Calculated properties

- Co4UB (space group P6/mmm): r2SCAN E_f -0.20 eV atom⁻¹
- Al4IrSrSi2 (space group P4/mmm): PBE magnetization M 0.00 μB per atom
- Cr2MnCuO6 (space group P1): r2SCAN magnetization M 0.80 μB per atom
- AlCsGeO4 (space group I-4): PBE atomic volume 18.8 Å3/atom
- Ca3SeS2 (space group I4/mmm): HSEsol magnetization M 0.00 μB per atom
- NbZrI5 (space group P1): r2SCAN+D4 magnetization M 0.00 μB per atom
- Zn6V (space group C2/m): r2SCAN crystallographic density D_x 7.18 g/cc, ΔE vs. competing phases 82 meV atom⁻¹, E_coh 1.91 eV atom⁻¹, N(E_F) 0.26 per eV per atom
- Cs2NaLaAs2 (space group Ibam): r2SCAN atomic volume 38.6 Å3/atom
- InOCl (space group Pmmn): r2SCAN+rVV10 O p character of the valence band edge 86 %
- Cr2B3 (space group Cmcm): PBE E_f -0.43 eV atom⁻¹
- Ca2PCl (space group R-3m): HSE06 calculated E_g 2.29 eV
- Sc2Sb (space group P4/nmm): r2SCAN+rVV10 (remark: the magnetic order is undecided) maximum magnetic moment on an individual atom 0.31 μ_B, magnetization 0.07 T, absolute spin polarisation at the Fermi level 11 %, energy by which FM order is favored over the best competing order 2 meV per magnetic atom
- MgBa2O3 (space group Immm): r2SCAN crystallographic density D_x 5.44 g/cc, E_coh 5.03 eV atom⁻¹
- PtK2P2 (space group Cmcm): r2SCAN ΔE vs. competing phases 20 meV atom⁻¹
- P4N2H4S5 (space group P1): r2SCAN+D4 crystallographic density D_x 1.98 g/cc, ΔE vs. competing phases 40 meV atom⁻¹
- MnCd3Se4 (space group I-42m): r2SCAN crystallographic density D_x 5.27 g/cc, ΔE vs. competing phases 6 meV atom⁻¹, E_coh 2.87 eV atom⁻¹